DFT results

Formula; Space group; Case; Functional; Remark; Formation energy [eV]
Ca6GeO8; #225; neutral Ge-on-Ca antisite defect, 30-atom cell, from the pure elements; HSE06; -; 4.74
Ca5MgZn2; #69; neutral Zn-on-Mg antisite defect, 32-atom cell, from the pure elements; PBEsol; -; -0.21
InHBr; C2/m; neutral In interstitial, 36-atom cell, from the pure elements; HSE06; doubtful: it includes the strain energy of another functional's geometry; 1.41
LaZrGe; #129; neutral La self-interstitial, 24-atom cell, from the pure elements; r2SCAN; -; 1.71
ordered Cd0.25Zn0.75S0.75Se0.25; #8; neutral O in an interstitial position, 32-atom cell, from the pure elements; HSE06; -; 0.28
Nb2CuCS2; #156; neutral Cu-on-Nb antisite defect (3-fold site), 24-atom cell, from the pure elements; TM; doubtful: it includes the strain energy of another functional's geometry; 3.62
Cd3Zn4Te7; #1; neutral Te vacancy (site 2 of 7), 42-atom cell, from the pure elements; optB88-vdW; doubtful: it includes the strain energy of another functional's geometry; 2.29
La3SbO7; #63; neutral O self-interstitial, 44-atom cell, from the pure elements; MACE-MPA-0 (machine-learned potential); -; 0.87
VRh6Al; P4/mmm; neutral Al-on-V antisite, 32-atom cell, from the pure elements; rMS-RPBEl; doubtful: it includes the strain energy of another functional's geometry; -0.05
Ag6ZnGa5; C2/m; neutral Ga-on-Ag antisite (site 2 of 2), 36-atom cell, from the pure elements; LDA; doubtful: it includes the strain energy of another functional's geometry; 0.18
Pb2CdSn3S6; P-1; neutral Sn interstitial, 36-atom cell, from the pure elements; optB88-vdW; doubtful: it includes the strain energy of another functional's geometry; 4.07
ordered Si0.5Ge0.5; #44; neutral Si vacancy (site 3 of 5), 32-atom cell, Si-rich; LAK; doubtful: it includes the strain energy of another functional's geometry; 3.42
BaCuN; #131; neutral Ba vacancy, 24-atom cell, from the pure elements; AM05; doubtful: it includes the strain energy of another functional's geometry; 3.54
PbSn2Te3; #71; neutral Te vacancy (site 1 of 2), 30-atom cell, from the pure elements; PET-OMat-S (machine-learned potential); -; 1.94
Y2In5Sn; #55; neutral In-on-Sn antisite defect, 32-atom cell, from the pure elements; PBEsol; -; 0.12
Mg2Pt5Sb; #55; neutral Mg-on-Sb antisite defect, 32-atom cell, from the pure elements; HSE06; doubtful: it includes the strain energy of another functional's geometry; -1.07
Sc3BC3; #123; neutral Sc vacancy (6-fold site), 28-atom cell, from the pure elements; PET-OMat-S (machine-learned potential); -; 7.40
Nb5MoC3N3; #156; neutral N vacancy (site 1 of 3), 48-atom cell, from the pure elements; PET-OMat-S (machine-learned potential); -; 1.94
Mg4IrRhSn2; #187; neutral Sn vacancy (next to 3 Rh), 32-atom cell, from the pure elements; PBEsol; -; 3.01
Li2BiSbTe4; #10; neutral Sb-on-Te antisite defect (next to 2 Bi, 3 Li and 1 Sb), 32-atom cell, from the pure elements; PBEsol; -; 1.09
ordered HfSSe0.6Te0.4; #8; neutral Se-on-Te antisite defect (site 1 of 2), 30-atom cell, from the pure elements; LDA; doubtful: it includes the strain energy of another functional's geometry; -0.71
Ti2WAl; Fm-3m; neutral Al-on-W antisite, 32-atom cell, from the pure elements; PET-OMat-S (machine-learned potential); -; -0.53
La2Cu3GaGe4; P-4m2; neutral Ga-on-Ge antisite (site 3 of 3), 30-atom cell, from the pure elements; BEEF-vdW; doubtful: it includes the strain energy of another functional's geometry; -0.01
Sr2YRh4Sb3; #115; neutral Sr-on-Rh antisite defect (site 3 of 3), 30-atom cell, from the pure elements; MACE-MPA-0 (machine-learned potential); -; 2.89